Calculated properties

## tetragonal Rh3Cu [I4/mmm], Va_Rh^0 defect (site 1 of 2), 32-atom supercell
DFT (r2SCAN) results
average DOS within approximately ±0.4 eV of the Fermi level: 1.243 states/eV per atom

## orthorhombic Pt3NiCuAl7 [Amm2], Va_Pt^0 defect (next to 7 Al and 1 Ni), 24-atom supercell
DFT (r2SCAN) results
average DOS within approximately ±0.4 eV of the Fermi level: 0.380 states/eV per atom

## tetragonal TiRu2Pt2Al3 [P4mm], Au_Ru defect (next to 4 Al, 1 Pt, 5 Ru and 4 Ti), site fraction 1/8
AM05 results
average DOS within approximately ±0.4 eV of the Fermi level: 0.435 states/eV per atom

## monoclinic Na2MnSnO4 [P2/m], H_i^0 defect, 32-atom supercell
DFT-PBEsol results
average DOS within approximately ±0.4 eV of the Fermi level: 0.074 states/eV per atom
spin polarisation of the electronic states near the Fermi level: 7.27 %
total spin moment ms of the cell: 19.77 μ_B
maximum spin magnetic moment on a single atom: 4.230 μ_B

## orthorhombic Ba2Au5As3 [C222], Pb_Au defect (site 4 of 4), site fraction 1/15
SCAN+rVV10 results
average DOS within approximately ±0.4 eV of the Fermi level: 0.354 states/eV per atom

## MgYCu4 [F-43m]
DFT (r2SCAN) results
average DOS within approximately ±0.4 eV of the Fermi level: 0.430 states/eV per atom

## tetragonal Au4InBiSb2 [I4/mmm], Pb_Bi defect, site fraction 1/4
DFT (r2SCAN) results
average DOS within approximately ±0.4 eV of the Fermi level: 0.434 states/eV per atom

## trigonal FeAl6Ge2 [P31m], Pb_Ge defect, site fraction 1/12
DFT (r2SCAN) results
remark: doubtful: the cells may differ in a second way, such as a distortion that only some of them made, so their differences needn't come from the stated change
average DOS within approximately ±0.4 eV of the Fermi level: 0.252 states/eV per atom

## monoclinic YZn12 [C2/m], Mg_Zn defect (site 3 of 3), site fraction 1/24
r2SCAN+SOC results
average DOS within approximately ±0.4 eV of the Fermi level: 0.212 states/eV per atom

## RhPt2 [I4/mmm], neutral H interstitial, 27-atom cell
rev-vdW-DF2 results
average DOS within approximately ±0.4 eV of the Fermi level: 1.555 states/eV per atom

## tetragonal TiWMo2Si8 [P4/mmm], Va_Si^0 defect (next to 1 Mo, 5 Si and 4 Ti), 48-atom supercell
DFT (r2SCAN) results
average DOS within approximately ±0.4 eV of the Fermi level: 0.274 states/eV per atom

## HfRh4NiZn2 [P4/mmm], In substituting for Zn (14-fold site), 1 in 8
DFT-PBEsol results
average DOS within approximately ±0.4 eV of the Fermi level: 0.717 states/eV per atom
spin polarisation of the electronic states near the Fermi level: -29.63 %
total spin moment ms of the cell: 7.017 μ_B
maximum spin magnetic moment on a single atom: 0.843 μ_B

## tetragonal ZrNi2Si2 [I4/mmm], Sn_Ni defect, site fraction 1/10
DFT (r2SCAN) results
average DOS within approximately ±0.4 eV of the Fermi level: 0.426 states/eV per atom

## tetragonal SrRhGe3 [I4mm], Va_Ge^0 defect (4-fold site), 25-atom supercell
hybrid DFT (HSE06) results
average DOS within approximately ±0.4 eV of the Fermi level: 0.351 states/eV per atom

## HfZr3 [Pmm2], neutral Zr-on-Hf antisite, 32-atom cell
DFT-PBEsol results
average DOS within approximately ±0.4 eV of the Fermi level: 1.145 states/eV per atom

## trigonal Hf5Se7Te3 [P3m1]
rVV10 results
average DOS within approximately ±0.4 eV of the Fermi level: 0.230 states/eV per atom

## tetragonal BaScAs [P4/nmm], Sb_As defect, site fraction 1/8
DFT (r2SCAN) results
average DOS within approximately ±0.4 eV of the Fermi level: 0.904 states/eV per atom

## tetragonal Zr2Pd9Ge [P4/mmm], Nb_Zr defect, site fraction 1/4
DFT (r2SCAN) results
remark: doubtful: the average over energy may be far from the value at the Fermi level itself, and can even change the other way
average DOS within approximately ±0.4 eV of the Fermi level: 0.346 states/eV per atom

## In12Al11GeP20Sb4 [P3m1]
hybrid DFT (HSE06) results
average DOS within approximately ±0.4 eV of the Fermi level: 0.067 states/eV per atom

## hexagonal PdAuAg6 [P-6m2], Zn_Au defect, site fraction 1/6
DFT-PBEsol results
average DOS within approximately ±0.4 eV of the Fermi level: 0.270 states/eV per atom

## orthorhombic NbCo3Ni3Al [Amm2], Sn_Al defect, site fraction 1/4
mBEEF results
average DOS within approximately ±0.4 eV of the Fermi level: 0.633 states/eV per atom
spin polarisation of the electronic states near the Fermi level: -33.10 %
total spin moment ms of the cell: 15.29 μ_B
maximum spin magnetic moment on a single atom: 1.413 μ_B

## orthorhombic Ba2CuO3 [Immm], S_O defect (next to 2 Cu), site fraction 1/15
vdW-DF3-opt1 results
average DOS within approximately ±0.4 eV of the Fermi level: 0.131 states/eV per atom

## triclinic HfCu8In3 [P1], Cu_In^0 defect (next to 12 Cu and 4 In), 36-atom supercell
DFT (r2SCAN) results
average DOS within approximately ±0.4 eV of the Fermi level: 0.233 states/eV per atom

## B20 PdAl, Ga_Al defect, site fraction 1/16
DFT-PBEsol results
average DOS within approximately ±0.4 eV of the Fermi level: 0.273 states/eV per atom